Computed values

Q: What does r2SCAN, harmonic give for monoclinic PtNiP4 (P21/c) (element: Pt)?
A: The square root of the one-axis MSD of platinum atoms at 298 K calculated with the r²SCAN functional is 0.048 Å.